| formula | symmetry | system | functional | remark | highest Γ-point phonon frequency [cm^-1] |
|---|---|---|---|---|---|
| hexagonal Sr-Ag-Ga compound SrAg₃Ga₂ | P6/mmm, no. 191 | - | PBEsol | without LO-TO splitting | 191 |
| monoclinic Sn₂SiGe₂ | Cm, no. 8 | - | PET-OMat-S (machine-learned potential) | without LO-TO splitting | 350 |
| PtAgC4N4 | Cmcm | on the lattice of NiAgC4N4 | rVV10 | without LO-TO splitting | 2273 |
| Ge5C3 | R3m | on the lattice of Si5C3 | r²SCAN | without LO-TO splitting | 1003 |
| MnFe2Si | Fm-3m | +1.5% uniaxial strain along [001] | r²SCAN | without LO-TO splitting | 350 |
| Mg2BN2Cl | C2/c | - | HSE06 | without LO-TO splitting | 1769 |
| trigonal Sr-Ca-Pt-Ga compound SrCaPt₂Ga₂ | P-3m1, no. 164 | - | MACE-MPA-0 (machine-learned potential) | without LO-TO splitting | 182 |
| Hf2GeN4 | P-3m1 | - | SevenNet-0 (machine-learned potential) | without LO-TO splitting | 873 |
| trigonal calcium indium sulfide Ca₂In₂S₅ | P-3m1, no. 164 | (0001) plane strained biaxially by +0.8% | rVV10 | without LO-TO splitting | 388 |
| rhombohedral gold vanadium sulfide AuVS₂ | R-3m, no. 166 | - | SevenNet-l3i5 (machine-learned potential) | without LO-TO splitting | 373 |
| orthorhombic W₂V₂CN₃ | Cmmm, no. 65 | - | PBEsol | without LO-TO splitting | 776 |
| tetragonal sodium thallium niobium oxide Na₂TlNbO₄ | I-42m, no. 121 | (001) plane strained biaxially by -1% | GAM | without LO-TO splitting | 769 |
| triclinic InAu₂AsSe₄ | P1, no. 1 | - | r²SCAN | without LO-TO splitting | 244 |
| tetragonal Cu₂ZnSiO₄ | I-4, no. 82 | - | r²SCAN | without LO-TO splitting | 871 |
| monoclinic La₆AsP₃Se₂ | C2, no. 5 | (100) plane strained biaxially by +1.6% | r²SCAN | without LO-TO splitting | 253 |
| In2AlSb3 | I-4m2 | - | PET-OMAD-S (machine-learned potential) | without LO-TO splitting | 306 |
| hexagonal Nb₃W₃Ge₂Si | P-62m, no. 189 | - | PBEsol | without LO-TO splitting | 482 |
| tetragonal zirconium titanium platinum silicide ZrTiPt₂Si₂ | P-4m2, no. 115 | (100) plane strained biaxially by -0.8% | r²SCAN | without LO-TO splitting | 363 |
| monoclinic MgZn₅S₂Se₄ | Cm, no. 8 | -1% axial strain in the [001] direction | PBEsol | without LO-TO splitting | 350 |
| trigonal Zn₂Hg₂SeTe₃ | P3m1, no. 156 | - | LDA | without LO-TO splitting | 196 |
| zinc blende CaTe | - | at 1.5 gigapascals | r²SCAN | without LO-TO splitting | 192 |
| monoclinic LiHg₂TlSe₂O₂ | C2, no. 5 | - | MACE-MPA-0 (machine-learned potential) | without LO-TO splitting | 435 |
| Li4CuSi | P4/mmm | - | PBEsol | without LO-TO splitting | 382 |
| Ta2Nb2GeSi | P4mm | - | r²SCAN | without LO-TO splitting | 399 |